Simulation summary

We ran DFT-PBEsol on intermetallic TaWMo(100) [#42] (4.8 Å thick film) and found that its avg. NN distance r$_{NN}$ is 2.530 Å, its film thickness measured between the outermost atomic centers is 3.001 Å and its closest atom–atom distance is 2.479 Å.

We ran rev-vdW-DF2 on an isolated sheet of r-BN (2-layer stack) (remark: doubtful) and found that its ionization energy is 6.03 eV.